Simulation summary

We ran r2SCAN + a Boltzmann size-effect model on MgCu2-type Al2Lu (J ∥ [10-1] on (111), single crystal, Fuchs-Sondheimer-type diffuse surfaces with p = 0) (remark: not checked against measurements; its bulk resistivity comes from a calculation that missed its lab check) and found that its thin-film resistivity at 295 K (5 nm thick) is 35.4 μΩ cm, its thin-film resistivity at 295 K (10 nm thick) is 27.9 μΩ cm and its thin-film resistivity at 295 K (20 nm thick) is 24.1 μΩ cm. We ran LDA on wurtzite-structure AlN with 8.33% of its cation sites occupied by Sc ((0001) layer biaxially strained by +1%, one quasi-random Al44Sc4N48 structure, one polar domain) (remark: not checked against measurements) and found that its piezoelectric constant e33 is 2.16 C/m², its piezoelectric constant e31 is -0.66 C/m², its piezoelectric constant e15 is -0.27 C/m² and its piezoelectric constant e31,f of a clamped film is -1.59 C/m². When a β-Ga2O3 film (C2/m phase, (001) orientation, free-standing, 6 cation layers) (indexed on a 12.2 × 3.0 × 5.8 Å cell, 2×1 cell, with 2 × (O replaced by NH) on each face per 37 Å² cell) is calculated with LDA on r2SCAN+rVV10 geometries (remark: not checked against measurements), the surface energy (mean of both faces, relative to the crystal and free NH3 and H2O at 0 K) is 1.85 J/m², the energy relative to the bulk β (C2/m) phase and free NH3 and H2O at 0 K is 358.8 meV per cation and the energy change from the bare film (per O replaced by NH, taking up NH3 and giving off H2O, negative if favorable) is 0.180 eV. When the step in which adsorbed MoO2I2 and adsorbed B react to give adsorbed MoO2I and adsorbed BI on Mo(321) is calculated with optB88-vdW//rev-vdW-DF2 (remark: this method puts whole depositions too far uphill), the reaction energy (each species adsorbed separately) is 1.29 eV. When Vac_O in sinoite (Si2N2O) (charge +1, spin 1/2, about Cs symmetry, nucleus: O with 2 Si at 1.62 to 1.63 Å, 3.62 Å from the atom with the most spin, mean of 2 alike) is calculated with DD-PBE0 on HSE06 geometries (remark: this charge is never the stable one), the isotropic ¹⁷O hyperfine coupling a is -3.20 MHz, the axial ¹⁷O hyperfine coupling b (A∥ = a + 2b) is -0.34 MHz, the quadrupole coupling eQVzz/h of ¹⁷O is -5.43 MHz and the net spin on the atom (in its Voronoi cell) is 0.002 electrons. When the reaction [C2H3O2]* + MoCl5 → Cl* + [C2H3O2]MoCl4* at a full inhibitor layer of acetic acid (bound by AcOH → C2H3O2* + ½ H2; 6.8 per nm²) on clean (0001) surface of cobalt (A = 1.47 nm², P = 10 Pa) is calculated with transition-state theory on rev-vdW-DF2//r2SCAN+rVV10 (remark: not checked against measurements; a chelated product may be lower; a product has no bond to the surface, and might desorb; an unconfirmed saddle; each molecule is taken to wait as the bound ion; with estimated vibrations), the log10 of the reverse rate constant in s⁻¹ (400 °C) is -4.5. When atomic tungsten adsorbed on suspended monolayer 2H-WSe2 subjected to 2% equibiaxial tension is calculated with HSE06 (remark: the same atoms are lower as another defect; not checked against measurements), the binding energy of the free neutral atom to the sheet (positive if bound) is 1.66 eV. We ran LAK on r2SCAN geometries on an O atom (neighbours Ga at 1.91 Å (which has 4 O), Zn at 1.93 Å (3 O), Zn at 2.01 Å (4 O); 3.32 Å from the defect) at an O vacancy (charge +1; the missing O was bonded to 1 In, 1 Ga and 2 Zn; nearest metals Zn at 1.7 Å, Zn at 2.0 Å, In at 2.3 Å, Ga at 2.9 Å and Ga at 3.7 Å) in amorphous In-Ga-Zn-O (In:Ga:Zn = 1:1:2) (remark: not checked against measurements; a learned potential made the glass; this form is never the stable one in HSE06) and found that its isotropic ¹⁷O hyperfine coupling is -31.9 MHz, its principal ¹⁷O hyperfine value (smallest in size) is -23.3 MHz, its principal ¹⁷O hyperfine value (middle in size) is -23.8 MHz and its principal ¹⁷O hyperfine value (largest in size) is -48.5 MHz. We ran ωB97X-D3(BJ) on gaseous Ta(iPr)F4⁺ (doublet, cation of: tetrafluoro(isopropyl)tantalum) and found that its zero-point energy is 2.742 eV. We ran r2SCAN on Si migration by the vacancy mechanism in rutile GeO2 (P42/mnm) (path: the lowest for long-range travel along one line, on Ge's site, paired with a vacancy of Ge, charge -4) (remark: a rival form or path lies close; not checked against measurements) and found that its migration volume (positive if pressure raises the barrier) is 6.3 Å³, its slope of the migration barrier with tensile biaxial strain in the (001) plane is -171 meV/% and its slope of the migration barrier with tensile strain under uniaxial stress along [100] is -45 meV/%. We ran r2SCAN on a Ga atom (bonded to 4 O; to 5 O without the defect; 2.85 Å from the defect) at an O vacancy holding two H (charge +2; as one H on metal and a hydroxyl; the missing O was bonded to 2 In and 1 Ga; nearest metals Ga at 1.8 Å, In at 2.3 Å, In at 2.4 Å, Ga at 3.2 Å and In at 3.4 Å) in reduced-density amorphous InGaZnO4 (ρ = 5.24 g cm⁻³) (remark: not checked against measurements; a learned potential made the glass; without the cell's charged background, about 0.2 eV higher per unit of positive charge; with the core hole its sign may differ) and found that its initial-state Ga 1s binding-energy shift (relative to its element's mean in the defect-free film) is 0.10 eV and its initial-state Ga 1s binding-energy shift (relative to the same atom without the defect) is 0.48 eV. We ran r2SCAN+rVV10 on W_4 cluster on TiN(111) with O at 100% of the next-layer N sites (best structure from the search, no reaction with the substrate) (remark: this method missed its lab check; rests on an intact structure that is metastable against reacting with the surface; an idealized termination) and found that its energy to detach one atom as an isolated adatom is 2.30 eV and its energy to split into adsorbed clusters of 2 and 2 atoms is 3.49 eV. We ran ωB97M-V without VV10//ωB97X-D3(BJ) on gaseous WOBr4 (name: tetrabromooxotungsten) and found that its dipole moment is 0.58 D. When a Zn atom (bonded to 4 O; 2.33 Å from the defect) at interstitial H (charge +1; as a hydroxyl; nearest metals Zn at 2.3 Å, In at 2.3 Å, Zn at 2.4 Å, Ga at 2.7 Å and Zn at 3.0 Å) in amorphous In-Ga-Zn-O (In:Ga:Zn = 2:1:3) is calculated with HSE06 on r2SCAN geometries (remark: such values missed their lab check; a learned potential made the glass), the quadrupole coupling C_Q of ⁶⁷Zn is -14.5 MHz. We ran r2SCAN with HSE06 band edges on Ta_B in zinc-blende BP (F-43m) (chemical potentials referenced to the elemental phases) (remark: not converged with the cell's size; not checked against measurements) and found that its formation energy with Fermi level in mid gap is 5.79 eV and its most stable charge with Fermi level in mid gap is 0.00 e. We ran LAK on r2SCAN geometries on an O atom (bonded to 2 In and 2 Zn; 2.39 Å from the defect) at an O vacancy holding one H (charge -1; as H on metal; the missing O was bonded to 1 In and 3 Zn; nearest metals Ga at 1.5 Å, In at 1.8 Å, Zn at 2.5 Å, Zn at 2.6 Å and Zn at 3.3 Å) in amorphous In-Ga-Zn-O (In:Ga:Zn = 1:1:4) (remark: such values missed their lab check; a learned potential made the glass; metals trap two of the electrons, and in HSE06 such forms are almost never as stable as charge +1) and found that its quadrupole coupling C_Q of ¹⁷O is -3.50 MHz.